First-principles data

Cd3MgS3Se (P3m1); DFT (PBE); ρ_calc 4.241 g/cm^3; mean nearest-neighbor separation 2.546 Å; unit-cell edge length a 4.213 Å; cell parameter along the c axis 13.67 Å; average nearest-neighbor distance at the 4-coordinate Mg site 2.550 Å
W2Al5N7 (P-6m2); DFT (r2SCAN); ρ_calc 7.695 g/cm^3; mean nearest-neighbor separation 2.086 Å; unit-cell edge length a 2.821 Å; cell parameter along the c axis 18.81 Å; average nearest-neighbor distance at the 6-coordinate Al site 2.094 Å
CdCu3O4 (Pm), under an applied pressure of 15 GPa; DFT (PBEsol); ρ_calc 7.719 g/cm^3; mean nearest-neighbor separation 1.927 Å; shortest O nearest-neighbour distance 1.853 Å; d_max from O to its first coordination shell 2.218 Å; ΔV/V -16.30 %
ZrNb5C6 (C2/m); DFT (r2SCAN); ρ_calc 7.545 g/cm^3; mean nearest-neighbor separation 2.237 Å; unit-cell edge length a 10.09 Å; unit cell dimension b 4.520 Å; cell parameter along the c axis 6.388 Å; conventional unit cell angle β 108.4 deg
TaWN2 (Cm); DFT (r2SCAN); ρ_calc 13.18 g/cm^3; mean nearest-neighbor separation 1.964 Å; unit-cell edge length a 13.34 Å; unit cell dimension b 3.040 Å; cell parameter along the c axis 5.281 Å; conventional unit cell angle β 112.5 deg
ordered Mg0.75Cd0.25O (C2/m); DFT (PBE); ρ_calc 4.846 g/cm^3; mean nearest-neighbor separation 2.133 Å; unit-cell edge length a 10.34 Å; unit cell dimension b 3.097 Å; cell parameter along the c axis 5.420 Å; conventional unit cell angle β 100.1 deg
ordered Ba0.5Sr0.5Mg2 (P63mc); DFT (PBEsol); ρ_calc 2.840 g/cm^3; mean nearest-neighbor separation 3.363 Å; unit-cell edge length a 6.470 Å; cell parameter along the c axis 10.39 Å; average nearest-neighbor distance at the 16-coordinate Ba site 3.817 Å
L12-ordered Au3Cu, under uniaxial strain of +1% in the [001] direction; DFT (r2SCAN); ρ_calc 16.78 g/cm^3; mean nearest-neighbor separation 2.826 Å; shortest Cu nearest-neighbour distance 2.826 Å; d_max from Cu to its first coordination shell 2.846 Å; ⟨ε⊥⟩ -0.419 %
CSi7 (P-43m); DFT (PBE); ρ_calc 2.471 g/cm^3; mean nearest-neighbor separation 2.139 Å; unit-cell edge length a 5.195 Å; average nearest-neighbor distance at the 4-coordinate C site 2.020 Å
Cd2Bi (P63/mmc); DFT (PBEsol); ρ_calc 9.490 g/cm^3; mean nearest-neighbor separation 3.052 Å; unit-cell edge length a 5.359 Å; cell parameter along the c axis 6.104 Å; Cd-site bond distance averaged over the first neighbor shell 3.344 Å
Pb2NbZrO6 (P4/mmm); DFT (r2SCAN); ρ_calc 8.301 g/cm^3; mean nearest-neighbor separation 2.210 Å; unit-cell edge length a 4.110 Å; cell parameter along the c axis 8.227 Å; average nearest-neighbor distance at the 6-coordinate Nb site 2.038 Å
CsLaBi (I4/mmm); DFT (PBE); ρ_calc 5.620 g/cm^3; mean nearest-neighbor separation 3.634 Å; unit-cell edge length a 5.286 Å; cell parameter along the c axis 20.34 Å; average nearest-neighbor distance at the 13-coordinate Cs site 4.399 Å
NbCr2CN2 (P3m1); DFT (PBE); ρ_calc 7.123 g/cm^3; mean nearest-neighbor separation 2.073 Å; unit-cell edge length a 2.804 Å; cell parameter along the c axis 8.113 Å; average nearest-neighbor distance at the 6-coordinate Cr site 2.050 Å
RuIr2VO8 (Cmm2); DFT (PBE); ρ_calc 8.666 g/cm^3; mean nearest-neighbor separation 1.947 Å; unit-cell edge length a 6.400 Å; unit cell dimension b 6.417 Å; cell parameter along the c axis 6.201 Å; average nearest-neighbor distance at the 6-coordinate V site 1.934 Å
ordered Ga0.75In0.25P (Cm); DFT (PBE); ρ_calc 4.186 g/cm^3; mean nearest-neighbor separation 2.406 Å; unit-cell edge length a 14.74 Å; unit cell dimension b 3.959 Å; cell parameter along the c axis 6.871 Å; conventional unit cell angle β 117.6 deg
Lu4GaNbO10 (Cc); DFT (PBE); ρ_calc 7.135 g/cm^3; mean nearest-neighbor separation 1.963 Å; unit-cell edge length a 14.89 Å; unit cell dimension b 6.954 Å; cell parameter along the c axis 10.76 Å; conventional unit cell angle β 121.3 deg
Mg2HfZrO6 (P4/mmm); DFT (r2SCAN); ρ_calc 5.109 g/cm^3; mean nearest-neighbor separation 2.196 Å; unit-cell edge length a 4.068 Å; cell parameter along the c axis 8.138 Å; average nearest-neighbor distance at the 12-coordinate Mg site 2.877 Å
MoGe2C3 (P63mc); DFT (PBEsol); ρ_calc 6.304 g/cm^3; mean nearest-neighbor separation 1.980 Å; unit-cell edge length a 3.189 Å; cell parameter along the c axis 16.59 Å; average nearest-neighbor distance at the 4-coordinate Ge site 1.972 Å
Sn2SSe2Te (P3m1); PBE+D3(BJ); ρ_calc 5.942 g/cm^3; mean nearest-neighbor separation 2.773 Å; unit-cell edge length a 3.824 Å; cell parameter along the c axis 12.25 Å; average nearest-neighbor distance at the 6-coordinate Sn site 2.915 Å
Pb3Si2C3 (P3m1); rev-vdW-DF2; ρ_calc 8.314 g/cm^3; mean nearest-neighbor separation 2.054 Å; unit-cell edge length a 3.265 Å; cell parameter along the c axis 15.45 Å; Pb-site bond distance averaged over the first neighbor shell 2.462 Å
CuAu-ordered AlGaN2 (P-4m2); DFT-LDA; ρ_calc 4.867 g/cm^3; mean nearest-neighbor separation 1.892 Å; unit-cell edge length a 3.115 Å; cell parameter along the c axis 4.384 Å; average nearest-neighbor distance at the 4-coordinate N site 1.905 Å
TaNb2SbO10 (P4mm); DFT (PBEsol); ρ_calc 4.120 g/cm^3; mean nearest-neighbor separation 1.901 Å; unit-cell edge length a 5.266 Å; cell parameter along the c axis 9.426 Å; average nearest-neighbor distance at the 5-coordinate Sb site 1.917 Å
Ca8ZnCuO10 (R-3m); DFT (PBE); ρ_calc 3.829 g/cm^3; mean nearest-neighbor separation 2.351 Å; unit-cell edge length a 3.373 Å; cell parameter along the c axis 80.51 Å; average nearest-neighbor distance at the 6-coordinate Cu site 2.230 Å
Al2S2Te (I41md); DFT (r2SCAN); ρ_calc 3.178 g/cm^3; mean nearest-neighbor separation 2.336 Å; unit-cell edge length a 7.104 Å; cell parameter along the c axis 10.17 Å; average nearest-neighbor distance at the 4-coordinate Al site 2.366 Å